tetragonal Bi₂PdRuZr₂ in I4̄2d, No. 122
functional: r2SCAN
rms thermal displacement of Zr atoms parallel to c at 298 K: 0.070 Å
√⟨u_⊥c²⟩ of Zr at 298 K: 0.071 Å
rms thermal displacement of Ru atoms parallel to c at 298 K: 0.069 Å
√⟨u_⊥c²⟩ of Ru at 298 K: 0.069 Å
rms thermal displacement of Pd atoms parallel to c at 298 K: 0.075 Å
√⟨u_⊥c²⟩ of Pd at 298 K: 0.074 Å

triclinic WO3 in P-1, at 300 K
functional: r2SCAN
lattice thermal conductivity: 6.9 W m-1 K-1
κL (isotopically pure): 6.9 W m-1 K-1
lattice thermal conductivity including grain-boundary scattering (100 nm grains): 5.8 W m-1 K-1
lattice thermal diffusivity αL: 3.1 mm²/s
CV/V: 2.25 MJ/(m³ K)
heat-capacity-weighted anharmonic linewidth (% of frequency): 1.8

monoclinic Bi₂Pd₃S₂ in C2/m, No. 12
functional: HSE06 + spin-orbit coupling
S (undoped, 300 K): -5 uV/K
S (undoped, 600 K): -9 uV/K
S (undoped, 900 K): -12 uV/K

Ba3P6O6N8 in P-3, electrons
functional: HSE06 + spin-orbit coupling
Seebeck coefficient α for a doping density of 1e+18/cm³ at 900 K: -745 uV/K
Seebeck coefficient α for a doping density of 1e+19/cm³ at 900 K: -547 uV/K
Seebeck coefficient α for a doping density of 1e+20/cm³ at 900 K: -349 uV/K
Seebeck coefficient α for a doping density of 1e+21/cm³ at 900 K: -154 uV/K